DFT results

According to r2SCAN+U, CoMgBO₄ (space group Pnma, no. 62) has a bulk/shear modulus ratio of 1.56, a vl of 9.00 km/s, a vt of 5.29 km/s, an average speed of sound of 5.86 km/s, a Debye characteristic temperature of 851 K and a minimum lattice thermal conductivity κ_min of 2.6 W m⁻¹ K⁻¹.

According to r²SCAN, melilite-type MgCa₂Ge₂O₇ has an average QTAIM atomic volume of Ca of 12.8 Å^3, an average QTAIM atomic volume of Mg of 4.8 Å^3, an average QTAIM atomic volume of Ge of 8.3 Å^3 and an average QTAIM atomic volume of O of 16.7 Å^3.

According to r²SCAN, IrNiSb (space group P4/nmm, no. 129) has a ρλ figure of merit along the worst transport axis of 42.7 ×10⁻¹⁶ Ω m².

At the r2SCAN+rVV10 level, SOF₂ (space group P2₁/c, no. 14) shows an average QTAIM atomic volume of S of 11.6 Å^3, an average QTAIM atomic volume of O of 17.0 Å^3 and an average QTAIM atomic volume of F of 15.3 Å^3.